Relaxed structures from a DFT study of Hg on Cd's site in CdTe (F-43m)

They can include metastable forms, forms that only their symmetry keeps from distorting, and reference structures, such as a clean host or a free molecule. Many lattices were held, and may come from another functional. Learned potentials proposed many of the starting structures, and made any amorphous part.

A supercell with the defect (107 Cd, 1 Hg and 108 Te atoms), relaxed in r2SCAN:
216
Lattice="0 0 19.6721 0 19.6724 0 -19.6724 0 0" pbc="T T T"
Cd -13.116 0.001 -0.001
Cd -6.558 0 0.001
Hg 0 0.001 0
Cd -9.837 3.278 0
Cd -3.279 3.28 0
Cd -13.115 6.557 0
Cd -6.559 6.558 0.001
Cd 0 6.558 0
Cd -16.393 9.836 -0.001
Cd -9.837 9.837 0
Cd -3.279 9.836 0
Cd -13.116 13.115 -0.001
Cd -6.557 13.116 0.001
Cd 0 13.114 0
Cd -16.396 16.394 0
Cd -9.837 16.394 0
Te -18.028 1.644 1.643
Te -11.476 1.638 1.64
Te -4.919 1.641 1.639
Te -14.754 4.917 1.639
Te -8.198 4.918 1.64
Te -1.639 4.918 1.639
Te -18.032 8.196 1.64
Te -11.476 8.197 1.64
Te -4.919 8.197 1.64
Te -14.754 11.475 1.639
Te -8.197 11.476 1.64
Te -1.639 11.474 1.64
Te -18.033 14.753 1.639
Te -11.476 14.754 1.64
Te -4.915 14.755 1.639
Te -14.754 18.033 1.639
Te -8.197 18.032 1.64
Te -1.642 18.03 1.643
Cd -16.393 0 3.277
Cd -9.837 -0.001 3.279
Cd -3.278 0.005 3.275
Cd -13.115 3.279 3.279
Cd -6.559 3.279 3.28
Cd -0.001 3.28 3.278
Cd -16.392 6.558 3.279
Cd -9.837 6.558 3.279
Cd -3.279 6.557 3.279
Cd -13.115 9.837 3.279
Cd -6.558 9.837 3.279
Cd 0 9.835 3.279
Cd -16.394 13.114 3.279
Cd -9.836 13.116 3.278
Cd -3.278 13.115 3.278
Cd -19.669 16.396 3.277
Cd -13.116 16.394 3.279
Cd -6.556 16.394 3.278
Te -14.754 1.64 4.918
Te -8.197 1.638 4.918
Te -1.639 1.64 4.918
Te -18.031 4.918 4.918
Te -11.475 4.918 4.919
Te -4.918 4.918 4.918
Te -14.753 8.197 4.919
Te -8.197 8.197 4.918
Te -1.639 8.196 4.918
Te -18.033 11.475 4.919
Te -11.475 11.476 4.918
Te -4.917 11.476 4.918
Te -14.755 14.754 4.918
Te -8.196 14.755 4.917
Te -1.638 14.755 4.917
Te -18.032 18.034 4.918
Te -11.476 18.032 4.918
Te -4.915 18.034 4.916
Cd -13.116 0 6.557
Cd -6.556 -0.001 6.556
Cd 0 0 6.557
Cd -16.394 3.279 6.558
Cd -9.836 3.278 6.557
Cd -3.279 3.279 6.557
Cd -13.115 6.558 6.558
Cd -6.558 6.558 6.557
Cd 0 6.557 6.557
Cd -16.394 9.836 6.558
Cd -9.836 9.837 6.557
Cd -3.279 9.836 6.557
Cd -13.115 13.116 6.557
Cd -6.557 13.116 6.557
Cd 0 13.115 6.557
Cd -16.395 16.393 6.558
Cd -9.836 16.394 6.557
Cd -3.278 16.394 6.556
Te -18.033 1.639 8.197
Te -11.475 1.638 8.197
Te -4.918 1.639 8.196
Te -14.753 4.918 8.198
Te -8.197 4.917 8.196
Te -1.639 4.918 8.197
Te -18.033 8.196 8.197
Te -11.475 8.197 8.197
Te -4.918 8.197 8.196
Te -14.754 11.476 8.197
Te -8.196 11.476 8.196
Te -1.639 11.475 8.196
Te -18.034 14.754 8.197
Te -11.475 14.755 8.197
Te -4.917 14.755 8.196
Te -14.755 18.033 8.197
Te -8.196 18.032 8.196
Te -1.639 18.033 8.197
Cd -16.395 0 9.836
Cd -9.836 -0.001 9.836
Cd -3.279 0 9.835
Cd -13.114 3.278 9.836
Cd -6.558 3.278 9.835
Cd 0 3.279 9.836
Cd -16.393 6.557 9.836
Cd -9.836 6.557 9.836
Cd -3.28 6.557 9.835
Cd -13.115 9.837 9.836
Cd -6.558 9.837 9.835
Cd -0.001 9.836 9.836
Cd -16.394 13.115 9.836
Cd -9.836 13.116 9.836
Cd -3.279 13.115 9.835
Cd -13.115 16.394 9.836
Cd -6.557 16.394 9.835
Cd -0.001 16.394 9.836
Te -14.754 1.639 11.476
Te -8.196 1.638 11.475
Te -1.64 1.639 11.475
Te -18.033 4.918 11.476
Te -11.475 4.917 11.475
Te -4.919 4.918 11.475
Te -14.754 8.197 11.476
Te -8.197 8.197 11.475
Te -1.64 8.196 11.475
Te -18.033 11.475 11.476
Te -11.475 11.476 11.476
Te -4.918 11.476 11.475
Te -14.755 14.754 11.476
Te -8.196 14.754 11.475
Te -1.64 14.754 11.476
Te -18.034 18.033 11.476
Te -11.475 18.032 11.476
Te -4.918 18.033 11.475
Cd -13.115 -0.001 13.115
Cd -6.557 0 13.115
Cd -0.001 0 13.115
Cd -16.393 3.279 13.114
Cd -9.836 3.278 13.114
Cd -3.28 3.279 13.114
Cd -13.114 6.558 13.114
Cd -6.559 6.558 13.114
Cd -0.001 6.557 13.115
Cd -16.394 9.836 13.114
Cd -9.836 9.837 13.114
Cd -3.28 9.836 13.114
Cd -13.115 13.115 13.115
Cd -6.557 13.115 13.114
Cd -0.001 13.115 13.115
Cd -16.394 16.394 13.115
Cd -9.836 16.394 13.115
Cd -3.279 16.394 13.115
Te -18.033 1.64 14.753
Te -11.475 1.638 14.754
Te -4.918 1.64 14.755
Te -14.753 4.918 14.754
Te -8.197 4.918 14.754
Te -1.641 4.918 14.754
Te -18.033 8.196 14.754
Te -11.475 8.197 14.754
Te -4.919 8.197 14.754
Te -14.754 11.475 14.754
Te -8.196 11.476 14.754
Te -1.64 11.474 14.754
Te -18.033 14.754 14.754
Te -11.475 14.754 14.754
Te -4.917 14.754 14.754
Te -14.755 18.033 14.755
Te -8.196 18.032 14.754
Te -1.64 18.033 14.755
Cd -16.395 0.003 16.393
Cd -9.836 -0.001 16.394
Cd -3.279 0 16.395
Cd -19.67 3.281 16.393
Cd -13.114 3.279 16.393
Cd -6.559 3.279 16.393
Cd -16.392 6.558 16.392
Cd -9.836 6.558 16.393
Cd -3.28 6.558 16.393
Cd -13.115 9.837 16.393
Cd -6.558 9.837 16.394
Cd -0.001 9.835 16.393
Cd -16.394 13.114 16.393
Cd -9.836 13.116 16.394
Cd -3.279 13.114 16.393
Cd -13.116 16.394 16.393
Cd -6.557 16.393 16.393
Cd -0.002 16.394 16.393
Te -14.754 1.64 18.032
Te -8.197 1.639 18.034
Te -1.642 1.645 18.029
Te -18.032 4.919 18.033
Te -11.475 4.918 18.033
Te -4.919 4.919 18.033
Te -14.753 8.197 18.033
Te -8.197 8.197 18.033
Te -1.64 8.196 18.033
Te -18.033 11.474 18.033
Te -11.475 11.476 18.033
Te -4.918 11.475 18.034
Te -14.755 14.754 18.032
Te -8.196 14.754 18.034
Te -1.639 14.753 18.032
Te -18.03 18.03 18.029
Te -11.476 18.032 18.033
Te -4.918 18.033 18.034
Cd -16.394 3.279 19.67
Cd -3.276 16.395 19.669
